Formula  Symmetry  Method  Result  observed
Fe11O12  P-1  r2SCAN+U+rVV10  ρ 5.69 g/cm³; energy relative to competing phases 34 meV atom⁻¹  -
(20-1)-oriented Pt2Bi3Sb surface  P2_1  r2SCAN+rVV10  work function φ 4.57 eV  -
Sc3AsS2  Immm  r2SCAN  formation energy from the elements -1.95 eV per atom  -
Al2GeTe  I-42d  derived from DFT (r2SCAN)  starting DFT (r2SCAN) gap for G0W0 1.35 eV  -
KAuO2  Pmmm  HSE06  computed band gap 2.87 eV  -
Mg2Cr3O8  P63mc  r2SCAN, for one domain at 0 K  absolute c-axis piezoelectric strain coefficient d33 3.0 pC/N  -
Ti2VC3  Immm  r2SCAN  bulk modulus B 282 GPa  -
GeV4S8  F-43m  HSEsol  average volume per atom 17.5 Å³/atom  -
Na2PdH4  I4/mmm  r2SCANh  average volume per atom 12.9 Å³/atom  -
(001)-oriented Sr3In2O5F2 surface  I4/mmm  r2SCAN  E_vac − E_VBM 3.91 eV  -
Li6OsN4  P4_2/nmc  r2SCAN  bulk modulus B 88 GPa  -
NaCl-type YSb  -  the RPA on the bulk modulus (on r2SCAN's orbitals)  B0 (RPA) 75 GPa  bulk modulus = 58 GPa
Ag2MnSiSe4  Pmn2_1  r2SCAN  ρ 5.15 g/cm³; energy relative to competing phases 13 meV atom⁻¹; cohesive energy per atom 3.45 eV per atom  -
Tb5GeSi2  Cmcm  r2SCAN  shear modulus of elasticity 52.8 GPa; Young's modulus 128 GPa  -
HoTi2Ga4  I4/mmm  r2SCAN  ρ 7.30 g/cm³; energy relative to competing phases 13 meV atom⁻¹; D(EF) 0.51 per eV per atom  -
MoP4  C2/c  r2SCAN  average volume per atom 16.3 Å³/atom  -